Simulation summary

SrCo4Ge6, (001) film, about 8 Å thick (on the ordered crystal's own axes), with Sn for the outermost Ge by vdW-DF-cx => WF 4.69 eV
tetragonal Ga2S2Te [I41md], substitutional copper on the gallium site, 1 of 16 replaced by HSE06 => theoretical widest gap in the density of states around EF 2.310 eV, theoretical HOMO-LUMO energy gap ΔEHL 0.510 eV, net spin magnetisation per cell 2 μB, maximum local spin moment 0.450 μB
tetragonal RhCs4O4 [I4/m], substitutional fluorine on the oxygen site, 1 of 16 replaced by PBEsol (remark: not the ground state) => substitution energy E_sub -2.17 eV
trigonal BiInRbH [P3m1] by PBEsol0 => theoretical band gap Eg 0.89 eV
Ti4TaRu [C2/m], (010) surface, 6.7 Å film by PBEsol => surface energy σ 2.28 J/m^2
RhSbS [P213], (001) surface, 12.0 Å film by HSE06 => conduction band minimum below the vacuum level 4.45 eV
orthorhombic HgAgSI [Pmma] by GW (G₀W₀@r2SCAN) => theoretical band gap Eg 2.44 eV
monoclinic ZrSnBr6 [C2/m], freestanding sheet, number of layers: 1 by rVV10 => conduction band minimum below the vacuum level 4.53 eV
cubic AlCr4W [F-43m], neutral helium interstitial, 24-atom supercell, elemental reference states by r2SCAN => formation enthalpy 5.11 eV
trigonal Bi3Te2S [P-3m1], substitutional cadmium on the bismuth site (next to 3 Bi), 1 of 18 replaced by r2SCAN+D3(BJ) (remark: doubtful: the moment doesn't fit the electron count, so bands are partly filled on this k-mesh) => net spin magnetisation per cell 0.556 μB, maximum local spin moment 0.073 μB
orthorhombic Al4CuPdSc2(110) surface [Amm2], film thickness 8.8 Å by r2SCAN+rVV10 => WF 4.40 eV
tetragonal Ta3Si [I-4] by PBEsol => mean atomic volume 16.6 Å^3/atom
tetragonal ordered Sn0.1Ge0.9 [I-4m2] by PBEsol => DOS near EF (about ±0.4 eV) 0.059 states/eV per atom
tetragonal Ni5Pd2Fe(100) surface [I4/mmm], film thickness 3.6 Å by HSE12s => magnetic moment 1.10 μB per atom
tetragonal GaPd6Zr [P4/mmm], neutral palladium vacancy (next to 8 Pd and 4 Zr), 32-atom supercell, elemental reference states by rev-vdW-DF2 (remark: doubtful: it includes the strain energy of another functional's geometry) => formation enthalpy 2.01 eV
monoclinic Mg6Hg3Se4S2Te3 [Cm] by PET-OMat-S (machine-learned potential) => GH 14.96 GPa, E_Hill 39.98 GPa, maximum phonon frequency at Γ (simulation cell) 291.9 1/cm, mixing enthalpy with respect to P3m1 HgMg2Se2Te and P3m1 HgMg2S2Te 0.207 meV per atom, Poisson's ratio (Voigt–Reuss–Hill average) 0.336, longitudinal sound velocity vl (polycrystalline) 3.571 km s⁻¹
orthorhombic Sc4As3S [Cmmm], neutral native arsenic interstitial, 32-atom supercell, elemental reference states by PBEsol => formation enthalpy 3.92 eV
tetragonal V2HfCaO8(100) surface [I-4m2], film thickness 10.5 Å by HSE06 => ionization potential (IP) 8.45 eV
tetragonal Pd2CaSiP [I4mm] by r2SCAN => mean atomic volume 17.0 Å^3/atom
orthorhombic InAu(001) surface [Cmcm], film thickness 10.7 Å by HSE06 (remark: doubtful: it includes the strain energy of another functional's geometry) => surface energy σ 0.78 J/m^2
rhombohedral Ti3Ta4C7 [R3m], substitutional hafnium on the titanium site (site 2 of 3), 16.7% Hf doping by SG4 => DOS near EF (about ±0.4 eV) 0.288 states/eV per atom
monoclinic SnIn2Mg3O8 [Cm], neutral oxygen vacancy (site 6 of 8), 28-atom supercell, elemental reference states by SevenNet-l3i5 (machine-learned potential) => formation enthalpy 3.73 eV
SrZr2Pt2 [I4/mmm], neutral Pt interstitial, 25-atom cell by PBEsol => DOS near EF (about ±0.4 eV) 0.560 states/eV per atom
WO3 [Pm-3m], Pt substituting for W, 25% Pt by WC => net spin magnetisation per cell 2 μB, maximum local spin moment 0.512 μB
double perovskite PtZnLa2O6(010) surface, film thickness 11.4 Å by PBEsol => conduction band minimum below the vacuum level 4.70 eV
alpha-zinc phosphide, substitutional titanium on the zinc site (site 1 of 3), 1 of 24 replaced by HSE06 (remark: doubtful: the run may have ended in a false, metastable or unconverged electronic or spin state) => theoretical widest gap in the density of states around EF 0.445 eV, theoretical HOMO-LUMO energy gap ΔEHL 0.000 eV [experiment: undoped Zn3P2 (P42/nmc): band gap = 1.5 eV]
tetragonal In5Nb2(100) surface [P4/mbm], film thickness 5.0 Å by PBEsol => DOS near EF (about ±0.2 eV) 0.891 states/eV per atom
monoclinic ordered In0.4Ga0.6P0.4As0.6 [Cm], substitutional zinc on the indium site (next to 3 As and 1 P), 1 of 6 replaced by vdW-DF3-opt2 (remark: doubtful: it includes the strain energy of another functional's geometry) => substitution energy E_sub 0.00 eV
tetragonal CdPb4S3Se2 [I4mm] by r2SCAN => hole effective mass mh* harmonically averaged over directions 0.246 m_0
orthorhombic CuY3O(100) surface [Cmcm], film thickness 5.3 Å by BEEF-vdW => DOS near EF (about ±0.4 eV) 1.075 states/eV per atom
YNiSn [P-62m], (10-10) surface, 18.7 Å film by PBEsol => WF 3.35 eV
tetragonal ZrOTe [P4/nmm] by rVV10 => mean atomic volume 20.5 Å^3/atom